Calculated properties

compound & case & functional & Hirshfeld charge on the Ru in the first reactant [e] & F-H distance (reacting bond in the second reactant) [Å] & F-H Mayer bond order (reacting bond in the second reactant) & Hirshfeld charge on the F in the second reactant [e] \\
\hline
the gas-phase oxidative addition Ru(dmbd)(CO)2 + HF → RuH(dmbd)F(CO)2 & dmbd: 2,3-dimethylbutadiene & ωB97X-D3(BJ) & 0.30 & 0.93 & 0.97 & -0.22 \\